Computed values

Crystal	Space group	Method	Result
MgZnGa6	P4/mmm	r²SCAN	N(EF) 0.31 per eV per atom
CePu2O4	Fd-3m	HSE06	calculated VBM–CBM gap 0.00 eV
BiAg3S3	R3c, no. 161	r2SCAN shifted to the HSE06 gap + SOC	calculated offset of the absorption onset above the band gap 0.72 eV; direct absorption edge (α = 10 μm⁻¹) 2.42 eV; direct absorption coefficient at 589 nm 1.9 per μm; ideal PCE at 0.5 μm absorber thickness (direct transitions only) 14.1 %
Cs6U5O28As4	P-1, no. 2	r²SCAN	45 component of the elastic stiffness tensor in Voigt notation 3.1 GPa; 46 component of the elastic stiffness tensor in Voigt notation 7.1 GPa; 56 component of the elastic stiffness tensor in Voigt notation -1.1 GPa